Simulation summary

formula	symmetry	case	method	remark	result
niobium palladium silicide NbPdSi	Pnma	lead substituting for niobium (PbNb), x_Pb = 12.5%	r²SCAN-L	-	density of states within about 0.4 eV of the Fermi level 0.596 states/eV per atom
potassium titanium niobium oxide K3TiNb2O9	P-3m1	-	DFT (r2SCAN)	-	density of states within about 0.4 eV of the Fermi level 0.372 states/eV per atom
A15 V3Al	-	silver substituting for aluminum (Ag_Al), x_Ag = 12.5%	DFT (r2SCAN)	-	density of states within about 0.4 eV of the Fermi level 1.266 states/eV per atom; spin polarisation near the Fermi level -5.37 %; net spin moment of the cell 8.134 μB; largest spin moment on one atom 0.294 μB
Ag2CuAl2 intermetallic	R-3m	neutral copper interstitial (Cu_i), cell size N_atoms = 35	DFT (r2SCAN)	doubtful: the cells may differ in a second way, such as a distortion that only some of them made, so their differences needn't come from the stated change	density of states within about 0.4 eV of the Fermi level 0.260 states/eV per atom
V2Ru	I4/mmm	Pd substituting for Ru, 1 in 9	DFT-PBEsol	-	density of states within about 0.4 eV of the Fermi level 0.921 states/eV per atom
HfTiN	P3m1	neutral Ti interstitial, 27-atom cell	SG4	-	density of states within about 0.4 eV of the Fermi level 0.564 states/eV per atom
Fe2Co5Ni3 intermetallic	P3m1	platinum substituting for cobalt (PtCo) (site 5 of 5), x_Pt = 20%	hybrid DFT (HSE06)	-	density of states within about 0.4 eV of the Fermi level 0.366 states/eV per atom; spin polarisation near the Fermi level -40.15 %; net spin moment of the cell 16.41 μB; largest spin moment on one atom 3.178 μB
iridium platinum germanide Ir3PtGe4	Pm	-	vdW-DF-C09	-	density of states within about 0.4 eV of the Fermi level 0.370 states/eV per atom
FePt2Ni intermetallic	P4/mmm	-	DFT-PBEsol	-	density of states within about 0.4 eV of the Fermi level 0.975 states/eV per atom; spin polarisation near the Fermi level -51.16 %; largest spin moment on one atom 3.108 μB
La2ZnGa3Al4 intermetallic	P-4m2	tin substituting for gallium (SnGa) (5-fold site), substitution level 1/12	DFT-PBEsol	-	density of states within about 0.4 eV of the Fermi level 0.419 states/eV per atom
TaWSSe3	P-3m1	neutral tungsten-on-tantalum antisite (WTa), cell size N_atoms = 36	r²SCAN+rVV10	-	density of states within about 0.4 eV of the Fermi level 0.310 states/eV per atom
isoferroplatinum (FePt3)	-	rhodium substituting for iron (RhFe), substitution level 1/8	DFT (r2SCAN)	not the ground state; doubtful	density of states within about 0.4 eV of the Fermi level 0.830 states/eV per atom; spin polarisation near the Fermi level -19.83 %; net spin moment of the cell 32.11 μB; largest spin moment on one atom 3.602 μB
CdSnBi2	I-42d	neutral Sn vacancy, 32-atom cell	DFT-PBEsol	-	density of states within about 0.4 eV of the Fermi level 0.452 states/eV per atom
copper gallium tin oxide CuGaSn3O8	Cm	-	DFT (r2SCAN)	-	density of states within about 0.4 eV of the Fermi level 0.375 states/eV per atom
niobium tungsten aluminum carbide Nb3WAl2C2	P3m1	neutral aluminum monovacancy (VAl) (next to 6 Al and 6 Nb), cell size N_atoms = 32	TM	-	density of states within about 0.4 eV of the Fermi level 0.462 states/eV per atom
Y10Sn3As3	P-62m	neutral Sn-on-As antisite, 32-atom cell	SOGGA11	-	density of states within about 0.4 eV of the Fermi level 0.711 states/eV per atom
Ir2CoZn intermetallic	Cm	aluminum substituting for zinc (AlZn), substitution level 1/9	DFT (r2SCAN)	-	density of states within about 0.4 eV of the Fermi level 0.697 states/eV per atom; spin polarisation near the Fermi level -38.06 %; net spin moment of the cell 25.12 μB; largest spin moment on one atom 2.123 μB
MgAu6Ag intermetallic	P-6m2	neutral gold monovacancy (VAu) (site 2 of 2), cell size N_atoms = 24	DFT-PBEsol	-	density of states within about 0.4 eV of the Fermi level 0.279 states/eV per atom
CdO	Fm-3m	Ge substituting for Cd, 1 in 16	optB86b-vdW+U	-	density of states within about 0.4 eV of the Fermi level 0.065 states/eV per atom
Ga5N4As	R3m	neutral O interstitial, 30-atom cell	DFT-PBEsol	-	density of states within about 0.4 eV of the Fermi level 0.059 states/eV per atom
MgFe2 intermetallic	P63/mmc	-	DFT (r2SCAN)	-	density of states within about 0.4 eV of the Fermi level 0.694 states/eV per atom; spin polarisation near the Fermi level -49.88 %; largest spin moment on one atom 2.740 μB
ErCu2In	Fm-3m	-	DFT (r2SCAN)	-	density of states within about 0.4 eV of the Fermi level 0.986 states/eV per atom; spin polarisation near the Fermi level -66.28 %; largest spin moment on one atom 2.954 μB
titanium trialuminide	I4/mmm	zirconium substituting for titanium (ZrTi) (site 1 of 2), x_Zr = 25%	SCAN	-	density of states within about 0.4 eV of the Fermi level 0.359 states/eV per atom
SrAg3Ga intermetallic	I4mm	-	DFT (LDA)	-	density of states within about 0.4 eV of the Fermi level 0.435 states/eV per atom